We ran TM on a neutral Nb vacancy (site 2 of 2) in Nb4GaC2 (R-3m) (28-atom cell, from the pure elements) (remark: doubtful: it includes the strain energy of another functional's geometry) and found that its formation energy is 3.89 eV.
When a neutral Ni monovacancy (site 3 of 3) in Ca4Ni3Bi8 (No. 115) (30-atom supercell, referenced to the pure elements) is calculated with DFT-LDA (remark: doubtful: it includes the strain energy of another functional's geometry), the formation energy is 0.13 eV.
When a cobalt phosphosulfide(110) slab (No. 31) (13.3 Å thick layer) is calculated with hybrid DFT (HSE06), the electron affinity is 4.67 eV.
When a substitutional Sn impurity at the Ge site in Ge2As2Te5 (No. 164) (site fraction 1/8) is calculated with r2SCAN+rVV10, the lattice constant a is 4.127 Å, the lattice constant c is 16.97 Å, the mean distance from the doped site to its 6 nearest neighbours is 3.039 Å and the change in volume per atom is 1.209 %.
When a substitutional Ir impurity at the Pt site in MnFe5PtPd (No. 38) (site fraction 1/4) is calculated with DFT (r2SCAN), the density of states within about 0.4 eV of the Fermi level is 0.598 states/eV per atom, the spin polarisation near the Fermi level is -53.02 %, the net spin moment of the cell is 77.41 μB and the largest spin moment on one atom is 3.829 μB.
We ran hybrid DFT (HSE06) on Fe3Co2Ni7 (No. 5) and found that its net magnetic moment is 1.55 μB/atom.
We ran DFT (r2SCAN) on the (101) surface of Mg4In5Ga (P4/mmm) (12.8 Å film) and found that its theoretical band gap is 0.00 eV.
When a neutral Y interstitial in Y2ScGa9 (P4/mmm) (24-atom cell, from the pure elements) is calculated with r2SCAN+SOC (remark: doubtful: it includes the strain energy of another functional's geometry), the formation energy is 1.43 eV.
When zinc-blende manganese selenide (No. 216) is calculated with SevenNet-l3i5 (machine-learned potential), the longitudinal speed of sound in a polycrystal is 3.867 km/s, the transverse speed of sound in a polycrystal is 1.129 km/s and the elastic Debye temperature is 129.0 K. When MnSe (cubic, Fm-3m) is measured, the Debye temperature is 360 K.
We ran DFT (r2SCAN) on a neutral Nb monovacancy in LaNb2Ni9 (No. 12) (36-atom supercell, referenced to the pure elements) and found that its formation energy is 1.99 eV.
When the (110) surface of ScCuSe2 (C2/m) (11.1 Å film) is calculated with hybrid DFT (HSE06), the surface energy is 0.55 J/m2.
We ran HISS on a WRu3CoSi5(110) slab (No. 99) (4.1 Å thick layer) and found that its theoretical band gap is 0.00 eV.
We ran DFT (PBEsol) on ordered Hf0.25Ti0.75Se2 (No. 1) and found that its energy of mixing from HfSe2 and TiSe2 in the Pca21 structure is 8.608 meV/atom.
When Mo3VS7Te (No. 6) is calculated with HSE06+D3(BJ), the density of states within about 0.4 eV of the Fermi level is 0.247 states/eV per atom.
We ran DFT (r2SCAN) on a substitutional Sb impurity at the Pt site in Tl2PtCl4Br2 (No. 139) (site fraction 1/4) and found that its substitution energy is -0.64 eV.
We ran DFT (r2SCAN) on a substitutional Pb impurity at the Nb site in HfNb2Mo8 (No. 12) (16.7% Pb doping) and found that its density of states within about 0.4 eV of the Fermi level is 0.589 states/eV per atom.
When Y5PtS4 (No. 139) is calculated with HSEsol, the density of states within about 0.2 eV of the Fermi level is 0.402 states/eV per atom.
When a BaAg2(11-20) slab (No. 191) (12.0 Å thick layer) is calculated with DFT (r2SCAN), the surface energy is 0.67 J/m2.
When TiBiSe2 (P-6m2) is calculated with BEEF-vdW, the net magnetic moment is 0.20 μB/atom.
We ran hybrid DFT (HSE06) on a film with its surfaces parallel to the (100) planes of MnAu3 (approximately 8 Å thick, with Ag on the outermost Au sites) (remark: doubtful) and found that its spin polarisation near the Fermi level is -15.10 %.
When a HfTi2C2N(110) slab (No. 107) (6.6 Å thick layer) is calculated with optB88-vdW, the density of states within about 0.2 eV of the Fermi level is 0.285 states/eV per atom.
When a Rb2MnHgCl6(100) slab (No. 225) (14.4 Å thick layer) is calculated with MACE-MPA-0 (machine-learned potential) (remark: not the ground state), the surface energy is 0.14 J/m2.
We ran r2SCAN+rVV10 on the (11-20) surface of BaCo2F6 (P-31m) (10.6 Å film) and found that its ionization energy is 5.20 eV.
When a substitutional Zn impurity at the Ni site in Ti4NiCu (No. 123) (site fraction 1/4) is calculated with MS-PBEl (remark: doubtful: it includes the strain energy of another functional's geometry), the substitution energy is 0.53 eV.
When an AgCu4Zn5(110) slab (No. 123) (4.0 Å thick layer) is calculated with hybrid DFT (HSE06), the work function is 4.33 eV.
When a substitutional Re impurity at the Ge site in double perovskite MgLa2GeO6 (site fraction 1/4) is calculated with DFT (PBEsol) (remark: doubtful: two programs disagree under PBEsol), the substitution energy is 2.00 eV.
When Bi3SbSeTe5 (No. 6) is calculated with B3LYP (remark: doubtful: it includes the strain energy of another functional's geometry), the energy of mixing from Sb4SeTe5 and Bi4SeTe5 in the P2/m structure is 1.859 meV/atom.
When Sn substituting for Te in BeTe (F-43m) (1 in 27) is calculated with DFT-LDA (remark: doubtful: the moment doesn't fit the electron count, so bands are partly filled on this k-mesh), the net spin moment of the cell is 1.247 μB and the largest spin moment on one atom is 0.290 μB.
When an ordered In0.5Ga0.5O(11-20) slab (No. 166) (4.5 Å thick layer) is calculated with DFT (PBEsol), the electron affinity is 4.31 eV.
We ran DFT (r2SCAN) on a substitutional P impurity at the S site (site 2 of 3) in Cd3Zn4S3Te4 (No. 160) (site fraction 1/9) and found that its lattice constant a is 4.207 Å, its lattice constant c is 74.05 Å, its mean distance from the doped site to its 4 nearest neighbours is 2.476 Å and its change in volume per atom is -0.557 %.
We ran PBEsol+DMFT on Rh3Co (No. 194) and found that its largest lasting moment of a d shell in the paramagnet is 1.089 μB and its largest instantaneous moment of a d shell is 1.774 μB.
We ran DFT (PBEsol) on a neutral Ti antisite on the Cr site in Ti3CrN4 (No. 166) (32-site supercell) and found that its mean outward shift of the defect site's first shell of neighbours is 0.028 Å and its largest shift of a host atom is 0.046 Å.